Computed values

## Hf5C2N3 in R-3m, (100) surface, 8.3 Å film
PBE results
surface energy: 3.5 J/m²

## CsCl-type RuSi in Pm-3m, (110) surface, 6.2 Å film
PET-OMAD-S (machine-learned potential) results
surface energy: 1.8 J/m²

## Al3Sb2P in I-4m2, (100) surface plane, 10.6 Å slab
RPBE results
remark: doubtful: it includes the strain energy of another functional's geometry
surface energy: 0.5 J/m²

## PdNi2 in C2/c, (001) surface plane, 8.4 Å slab
vdW-DF results
remark: doubtful: it includes the strain energy of another functional's geometry
surface energy: 1.5 J/m²

## Cs2O in R-3m, (11-20) surface plane, 10.6 Å slab
r²SCAN results
remark: doubtful: it includes the strain energy of another functional's geometry
surface energy: 0.2 J/m²

## AgCu2Sn in Pmn2_1, (100) surface plane, 6.7 Å slab
PBE results
remark: doubtful: it includes the strain energy of another functional's geometry
surface energy: 0.6 J/m²

## SnOS in P2_13, (001) surface plane, 8.6 Å slab
MACE-MPA-0 (machine-learned potential) results
surface energy: 0.7 J/m²

## α-Ti in P63/mmc, (0001) surface, 6.9 Å film
PET-OMAD-S (machine-learned potential) results
surface energy: 2.0 J/m²
experiment: Ti (P63/mmc): mean surface energy 1.7 J/m²